Formula; Symmetry; Case; Method; Remark; Result; experiment
B2 MgY; Pm-3m; -; r²SCAN; -; "electronic density of states near the Fermi level (within about 0.2 eV) 1.136 states/eV per atom; mean Fermi speed 3.570 10⁵ m/s; polycrystalline shear modulus in the Voigt-Reuss-Hill approximation 27.38 GPa; Young's modulus (Voigt–Reuss–Hill average) 68.09 GPa; elastic stiffness c11 61.11 GPa; elastic stiffness c12 35.78 GPa"; shear modulus 26.8 GPa (Voigt average from measured stiffnesses), C11 53.3 GPa, C12 36.4 GPa
half-Heusler MgCuSb; F-43m; +0.75% biaxial strain in the (001) plane; AM05; -; "electronic density of states near the Fermi level (within about 0.2 eV) 0.144 states/eV per atom; E_strained − E_unstrained 0.885 meV per atom; mean in-plane stress (negative in compression) 0.896 GPa"; -
TiCr3O6; R3; -; LDA+U; doubtful; "electronic density of states near the Fermi level (within about 0.2 eV) 0.450 states/eV per atom; spin polarization ratio near the Fermi energy -68.27 %; largest atomic spin magnetic moment 3.188 μ_B"; -
Ru2P; P-62m; -; GGA-PBE; -; electronic density of states near the Fermi level (within about 0.2 eV) 0.912 states/eV per atom; -
TaSnS2Se2; P3m1; -2.4% biaxial strain in (0001), no Poisson relaxation; optB88-vdW; -; "electronic density of states near the Fermi level (within about 0.2 eV) 0.343 states/eV per atom; mean in-plane stress (negative in compression) -4.311 GPa"; -
ScBiO3; I4/mcm; -; GGA-PBE; -; electronic density of states near the Fermi level (within about 0.2 eV) 0.583 states/eV per atom; -
Ru3Pt; Pmm2; -; r²SCAN; -; "electronic density of states near the Fermi level (within about 0.2 eV) 1.064 states/eV per atom; mean Fermi speed 3.899 10⁵ m/s"; -
Hf2ZrCN; R3m; -0.5% biaxial strain parallel to (0001); GGA-PBEsol; -; "electronic density of states near the Fermi level (within about 0.2 eV) 0.713 states/eV per atom; E_strained − E_unstrained 0.797 meV per atom; mean in-plane stress (negative in compression) -1.836 GPa"; -